First-principles data

Within r²SCAN, Al on Si's site next to C on Si's site in 3C-SiC (space group F-43m) (3C polytype, charge -1, Cs symmetry, local vibrational mode: the 2nd highest of 4, mostly of atoms other than the defect's C, in a phonon gap) (remark: its lab check passed, but had no case like this) is found to have a ¹²C→¹³C isotope shift of the harmonic frequency for the defect's C atom of -1.7 cm-1 and a Δω_harm (¹²C→¹³C, one C at 1.68 Å from defect C) of -7.6 cm-1.
A defect pair of B on the Al site and Si on the Al site in AlN (charge +1, C1 symmetry, local vibrational mode: the 3rd highest of 4, mostly of atoms other than the defect's B and Si, in a phonon gap) was studied in r²SCAN (remark: its lab check passed, but had no case like this), where its ν_harm(¹⁵N) − ν_harm(¹⁴N) for substitution of one N at a distance of 1.55 Å from the defect B equals -5.5 cm-1.
Ga on As's site next to interstitial Li in zinc-blende GaAs (space group F-43m) (charge -1, C3v symmetry, local vibrational mode: the highest of 3, mainly a stretch of Ga-Li) was studied in r²SCAN, where its Δω_harm (⁷Li → ⁶Li at the defect) equals 28.9 cm-1.
Within r²SCAN, a defect pair of Be on the Ga site and F in an interstitial position in GaN (charge 0, C1 symmetry, local vibrational mode: the 5th highest of 5, in a phonon gap) (remark: its lab check passed, but had no case like this) is found to have a ν_harm(¹⁵N) − ν_harm(¹⁴N) for substitution of one N at a distance of 1.53 Å from the defect F of -2.9 cm-1.